{"formula": "AgBi₂S₃F", "sg": "P2₁/m", "case": "P substituting for S (6-fold site), 1 of 12 replaced", "xc": "DFT (LDA)", "substitution energy [eV]": 1.43}
{"formula": "Ca3Au4Sn", "sg": "R-3m", "case": "Pb substituting for Sn, 1 in 4", "xc": "MS0", "average DOS within approximately ±0.4 eV of the Fermi level [states/eV per atom]": 0.379}